Computed values

We ran EAM (force field) on rhombohedral Al3NiTa2 (R-3m, #166) (remark: doubtful: it relaxed to a cell whose proportions differ from the given one's by over 8%) and found that its elastic stiffness c44 is 33.62 GPa, its isotropic Poisson ratio (VRH) is 0.366, its longitudinal sound velocity vl (polycrystalline) is 4.442 km/s, its polycrystalline transverse sound velocity is 2.040 km/s and its Debye temperature ΘD from the average sound velocity is 271.8 K.